DFT results

1. tetragonal strontium titanium oxide (space group I4/mcm), Mn_Ti defect, charge 0, spin 3/2, about C1 symmetry, nucleus: Mn with 6 O at 1.86 to 1.96 Å, part of the defect and with the most spin: HSE06 hybrid DFT (remark: not checked against measurements; some of the distortion may be the host's own; its structure isn't quite that of the measured centre) ⁵⁵Mn NQCC (eQV_zz/h) 1.08 MHz
2. arsenic vacancy near the interface of (110)-oriented In0.5Ga0.5As with Al2O3, at 5.0 Å into In0.5Ga0.5As off interface 1, the In0.5Ga0.5As (110) upper face bordering Al2O3, with bonds to 2 Ga and 2 In: TASK (remark: one site in one model; includes a wider rearrangement of the stack; the same calculation in HSE06 missed its lab check) defect transition level (+1/-1) above E_V of In0.5Ga0.5As 0.24 eV
3. CH3CH(CH3)OH* → CH3CH(CH3)O* + H* on Ru(0001) with 3.1 Me-amd per nm², 1.59 nm² cell, Me-amd: N,N'-dimethylacetamidinate: harmonic transition-state theory on RPBE//rev-vdW-DF2 (remark: may be too fast, as any rise to the separated fragments isn't counted) log10 of the unblocked reaction probability per gas-surface encounter at 300 °C (no blocking by the layer) -23.9
4. amorphous mixed oxide of indium, gallium and zinc in the atomic proportions 5:1:3, Zn atom (neighbours O at 1.95, 1.95 and 2.03 Å; H at 1.63 Å; nearest metal Zn at 2.70 Å; 1.63 Å from the defect) at an O vacancy holding one H (charge +1; as H on metal; the missing O was bonded to 2 In and 2 Zn; nearest metals Zn at 1.9 Å, Zn at 2.0 Å, In at 2.2 Å, In at 2.4 Å and Ga at 3.3 Å): r2SCAN meta-GGA (remark: not checked against measurements; a learned potential made the glass; without the cell's charged background, about 0.2 eV higher per unit of positive charge; with the core hole its sign may differ) initial-state chemical shift of the Zn 1s binding energy from its mean in the defect-free film 0.91 eV, initial-state zinc 1s core-electron binding energy minus that of the same atom without the defect 0.65 eV
5. 7 at.% F-doped silica glass (SiOF) modeled as Si36F8O68, reaction Si-O + HBr → Si-Br + H-O of one molecule with one Si-O bond, scission of a representative 1.62 Å bond, with 4 O around the attacked silicon and 2 Si subtending 142° at the leaving oxygen: PBE0-D3(BJ) on r2SCAN+rVV10 geometries (remark: barely checked against measurements; the glass is a bond-switching model; probably about 0.2 eV too low, to judge by coupled cluster on molecules; the highest of 2 saddles) energy of the activated complex relative to the free gas and the bare glass 1.81 eV, energy barrier relative to the most stable pre-reaction complex at the bond 2.26 eV
6. hexagonal gallium mononitride, Ru_Ga defect, charge -1, spin 2, about Cs symmetry, nucleus: Ga with 4 N at 1.91 to 1.96 Å, 3.22 Å from the atom with the most spin, mean of 4 alike: DD-PBE0 on HSE06 geometries (remark: the ground state is unsure; the isotropic part lacks core polarization) gallium-69 contact hyperfine constant 13.8 MHz, b(⁶⁹Ga) (axial hf term, A∥ = a + 2b) 0.91 MHz
7. Ta4N3 (space group I4/mmm), Ni_i diffusion, defect rock salt, vacancies ordered: RPBE on r2SCAN geometries (remark: not checked against measurements; a lower path may be missing) migration energy in the (001) plane 3.95 eV, upper bound on the migration barrier for three-dimensional diffusion 4.04 eV, solution energy at the highest saddle point, relative to bulk Ni 6.29 eV
8. reaction Rh(CH2CHCHCH2)(Cp)* → Rh(cyclo[CCHCHCHCH])(CH2CHCHCH2)* + H* on Rh(111) precovered with 1.9 (Cp) per nm², A = 1.57 nm²: r2SCAN+rVV10//rev-vdW-DF2 (remark: the same calculation in rev-vdW-DF2 missed its lab check on clean surfaces' barriers; the slab's lower magnetic state isn't used) transition-state energy referenced to the vapor-phase reactant -1.61 eV, ΔE_a,app (covered − clean), with gas-phase reference states 1.14 eV
9. rutile tin(IV) oxide (space group P42/mnm), (Zn_Sn + Ga_Sn) complex, charge -2, spin 1/2, about Cs symmetry, nucleus: Sn with 6 O at 1.99 to 2.11 Å, 3.71 Å from the atom with the most spin: PBEsol on HSE06 geometries (remark: the isotropic part lacks core polarization) ¹¹⁹Sn isotropic hyperfine parameter 25.3 MHz, anisotropic ¹¹⁹Sn hyperfine coupling constant b (A∥ = a + 2b) -0.41 MHz
10. zinc blende gallium monoarsenide (space group F-43m), (Ga_As + Cu_Ga) complex, most favourable atomic arrangement for each defect charge: DD-r2SCAN (remark: the spin is unsure) relaxation volume of the defect with charge 0 0.1 Å³, biaxial strain coefficient of the defect formation energy ((001) plane, tensile positive), lowest value over all orientations, charge state 0 -40 meV/%, biaxial strain coefficient of the defect formation energy ((001) plane, tensile positive), highest value over all orientations, charge state 0 20 meV/%, strain derivative of the defect formation energy for uniaxial stress along [110] (tensile strain positive), charge state 0, minimum over defect orientations -87 meV/%, maximum ∂E_form/∂ε over orientations, uniaxial tension along [110] with lateral relaxation, charge state 0 47 meV/%
11. fluorinated monoclinic HfO2(001), with 7.6 bridging F per nm², then modified (added HF: 0.9 per nm²), recoil ejection of HfF3 from the surface, kick along the outward normal to the group HfF3 as a whole with ligands that it shared with its neighbours, which has 4 Hf-O and 2 F-Hf bonds to the surface and whose Hf lies 1.74 Å below the highest atom, 1.06 nm² cell at 0 K: r2SCAN+rVV10 on r2SCAN geometries (remark: not checked against measurements) unrelaxed removal energy of neutral HfF3 (all atoms fixed) 14.46 eV
12. amorphous mixed oxide of indium, gallium and zinc in the atomic proportions 1:3:6, O atom (bonded to 2 Ga and 1 Zn; 3.42 Å from the defect) at an O vacancy holding one H (charge +1; as H on metal; the missing O was bonded to 1 Ga and 3 Zn; nearest metals Ga at 1.8 Å, Zn at 2.0 Å, Zn at 2.3 Å, Zn at 2.8 Å and Ga at 3.4 Å): HSE06 on r2SCAN geometries (remark: such values missed their lab check; a learned potential made the glass) ¹⁷O C_Q 4.13 MHz
13. beta-gallia, (Li_Ga + In_Ga) complex, charge -1, spin 1/2, on the Ga site with 4 O at a mean 1.84 Å and the Ga site with 6 O at a mean 2.00 Å, about C1 symmetry, nucleus: O with 2 Ga at 1.78 to 1.84 Å and 1 Li at 1.83 Å, 2.77 Å from the atom with the most spin: HSE06 hybrid DFT Fermi contact hyperfine coupling a_iso of ¹⁷O -8.39 MHz, anisotropic part b of the ¹⁷O hyperfine interaction (A∥ = a_iso + 2b) -8.13 MHz, oxygen-17 quadrupole coupling constant (QCC) -5.59 MHz, η 0.66, integrated spin magnetization in the atom's Voronoi volume 0.046 electrons, s-orbital spin population in the atom's PAW sphere 0.001 electrons
14. cobalt substituted for silicon at the (114)[1-10] symmetrical tilt grain boundary in C11b-structured MoSi2, 0.81 nm² per solute atom: RPBE (remark: not checked against measurements; the fracture surfaces are metastable) Rice-Wang ΔW_sep per solute, no solute migration to a better surface site after cleavage (< 0 embrittling) 1.85 eV
15. nickel (space group Fm-3m), B trapped at a vacancy, FM order, CN(B–Ni) = 8: RPBE smallest ħω of the three localized B modes in a rigid host lattice 26 meV, energy quantum of the second-highest of the three localised boron vibrations with the host held fixed 31 meV, vibrational quantum hν of B in a rigid host (stiffest of three modes) 31 meV
16. N_O near the a-Al2O3/a-In3GaZn2O8 interface, a-In3GaZn2O8 side, 6.9 Å from interface 1, local coordination 1 Ga + 1 In + 2 Zn: HISS (remark: one site in one model; a metastable level in HSE06; includes a wider rearrangement of the stack; not converged with the cell's size; its depth differs with its charge; the same calculation in HSE06 missed its lab check) trap energy E_T − E_V for the +5/+4 transition, with respect to the a-In3GaZn2O8 valence band 2.09 eV, trap energy E_T − E_V for the +4/+3 transition, with respect to the a-In3GaZn2O8 valence band 1.99 eV
17. an N dangling bond (backed by two Si) with S in place of the N near the interface of SiO2 on Si3N4, 4.4 Å into the amorphous Si3N4 from interface 1: HISS (remark: one site in one model; not checked against measurements) passivation reaction energy (negative if exothermic) exchanging atoms with orthorhombic S8 and N2 molecules (Fermi level at mid-gap of amorphous Si3N4) -0.79 eV
18. gaseous Co(acac)(C4H6)⁺, quartet, cation of: (acetylacetonato)(butadiene)cobalt: B2GP-PLYP-D3(BJ)//ωB97X-D3(BJ) (remark: a ground state's spin is unsure) ΔE_el(quartet → doublet) 0.37 eV
19. amorphous Ga-Zn mixed oxide with a molar Ga-to-Zn ratio of 1:1, Ga atom (bonded to 6 O; 2.73 Å from the defect) at interstitial H (charge +1; as a hydroxyl; nearest metals Ga at 2.3 Å, Ga at 2.3 Å, Zn at 2.4 Å, Ga at 2.7 Å and Zn at 3.0 Å): HSE06 on r2SCAN geometries (remark: such values missed their lab check; a learned potential made the glass; includes a lasting rearrangement of the glass) ⁷¹Ga NMR quadrupolar coupling parameter C_Q 10.2 MHz
20. As-site vacancy near the interface of Al2O3 atop As-terminated GaAs(001), 6.5 Å into the GaAs from interface 1, the upper As-terminated (001) face of GaAs against Al2O3, at a site bonded to 4 Ga: HSE06 hybrid DFT (remark: one site in one model; shallow levels aren't counted; the defect moves or rebonds away from this site) q(E_F = E_VBM), GaAs 1 e, q (E_F at GaAs CBM) -3 e
21. RhSi (space group Pnma), Ag migration by the vacancy mechanism, on Rh's site, paired with a vacancy of Rh, axes b < a < c: r2SCAN meta-GGA (remark: this method missed its lab check; an upper bound) diffusion activation energy at constant vacancy concentration 2.82 eV
22. tantalum(III) nitride (space group P-6m2), vacancy-assisted Rh migration, Ta-site substitutional–vacancy pair, vacancy also on the Ta site: optB86b-vdW on r2SCAN geometries (remark: not checked against measurements) binding energy of the solute–vacancy pair (positive values mean binding) 0.86 eV
23. single bismuth adatom at a close-packed step of Cu(100): r2SCAN+rVV10 (remark: this method missed its lab check on metal adatoms) E_ads at the step foot (vs. free atom, negative = bound) -3.806 eV
24. Mg diffusion along the coincidence interface of Cu(111) with two sheets of graphene, cell matching 12:13, misorientation 16.1°, strain on graphene -1.5%/-1.5%: RPBE+D4 (remark: the same calculation in r2SCAN missed its lab check; an idealized interface; its electronic state is unsure; its dispersion energy is unsure) Mg–V pair migration energy along [-101] (Cu sites) 0.83 eV, Mg–V pair migration energy along [1-21] (Cu sites) 0.83 eV, Mg interstitial/interstitialcy migration energy, [-101] direction 0.00 eV, Mg interstitial/interstitialcy migration energy, [1-21] direction 0.00 eV
25. the reaction SiH3CH3* → SiH2CH3* + H* on Si-terminated TaSi2(10-12) precovered with 6.5 I per nm², 1.53 nm² cell: RPBE//rev-vdW-DF2 (remark: the surface itself rearranges; an adsorbed state may be short-lived; the barrier may be far too high, as the path may not begin at the reactant's lowest pose; the layer rearranges into a higher form than its reference, and a lower one may exist; the search may have missed a lower arrangement of the layer; the barrier may be far too high, as the top wasn't joined to the reactant; getting through the layer probably has a higher barrier; no saddle, as the path falls straight to the products; the reactant is unbound in this method, so this means little) maximum energy along the proposed reaction path, relative to the adsorbed reactant 2.08 eV
26. hafnium(IV) silicate (space group I41/amd), Ru_i defect, lowest-energy state along the hop path: GGA-PBEsol (remark: the supercell may bias an open shell's anisotropy; not checked against measurements) lowest diagonal component of the elastic dipole tensor in its principal axes, for charge state +1 and a Fermi level at the valence band edge (positive if it swells the crystal) 6.6 eV, intermediate principal double-force moment of the defect (elastic dipole, positive = expansive), charge +1, Fermi level at the top of the valence band 12.6 eV, maximum eigenvalue of the elastic dipole tensor P_ij for q = +1 and E_F = E_VBM (positive = expansive) 16.1 eV
27. amorphous mixed oxide of indium, gallium and zinc in the atomic proportions 5:1:6, O atom (bonded to 1 In, 1 Ga and 2 Zn; 2.90 Å from the defect) at interstitial H (charge +1; as a hydroxyl; nearest metals Ga at 2.6 Å, In at 2.7 Å, In at 2.8 Å, In at 2.9 Å and Zn at 3.3 Å): LAK on r2SCAN geometries (remark: such values missed their lab check; a learned potential made the glass) ¹⁷O C_Q -2.59 MHz
28. polar Pca2_1 HfO2(111) slab between the (0001) faces of two ruthenium electrodes shorted together, t = 8 cation layers, hcp Ru strained to film, monodomain, abrupt interfaces, P = 0 for cubic fluorite: LDA on r2SCAN+rVV10 geometries (remark: the same calculation in HSE06 missed its lab check) electron SBH at the interface on the tail side of the polarization vector 1.74 eV, E_C − E_F at the interface that the polarisation points towards 1.95 eV, hole injection barrier at the electrode from which the polarization points away 2.54 eV, hole injection barrier at the electrode to which the polarization points 2.33 eV
29. Mo–O bond cleavage in MoO2(OH)-OMoO2OH (a cluster model of MoO3) by F⁻ in aqueous solution, 6 additional explicit water molecules, 1 M etchant, pathway in which the metal first binds the incoming group: LC-ωPBE-D3(BJ)/SMD//B3LYP-D4 (remark: this method missed its lab check; the change with temperature is unreliable; rough, as its top isn't a saddle; the metal has fewer neighbors than in many solids, so may react far more easily than its film; the metal may hold too few waters; ωB97M-V's barriers on metals are below measured ones; forms with a further bridge, which can be much lower, were left out) per-bond log10 TST rate (rate in s⁻¹) for 1 M etchant at T = 80 °C 7.2
30. 4H-carborundum, (Ti_Si + C_Si) complex, 4H polytype, charge -1, spin 1/2, on the quasi-cubic site of Si and the quasi-cubic site of Si, about C1 symmetry, nucleus: C with 3 Si at 1.84 to 1.85 Å and 1 Ti at 2.10 Å, 2.1 Å from the atom with the most spin: r2SCAN on HSE06 geometries (remark: in a test radical the isotropic part was over 25% off the all-electron value) ¹³C Fermi contact term a -8.10 MHz, axial component b of the carbon-13 hyperfine tensor (A∥ = a + 2b) 0.65 MHz
31. amorphous In-Zn mixed oxide with a molar In-to-Zn ratio of 1:5, Zn atom (bonded to 4 O; 3.71 Å from the defect) at an O vacancy (charge +2; the missing O was bonded to 2 In and 2 Zn; nearest metals In at 2.2 Å, Zn at 2.2 Å, In at 2.4 Å, Zn at 2.5 Å and Zn at 3.2 Å): LAK on r2SCAN geometries (remark: such values missed their lab check; a learned potential made the glass; the structure isn't a minimum in HSE06) ⁶⁷Zn quadrupole coupling constant (C_Q) 24.1 MHz
32. reaction CoCp(CO)2* → Co(cyclo[CCHCHCHCH])(CO)2* + H* on Co/Si-terminated CoSi(100) precovered with 15.4 H per nm², A = 1.56 nm²: RPBE//rev-vdW-DF2 (remark: the barrier may be too high, as the path starts above the reactants' lowest state; the reactant is unbound in this method, so this means little) activation energy (E_a) relative to the adsorbed reactant state 0.86 eV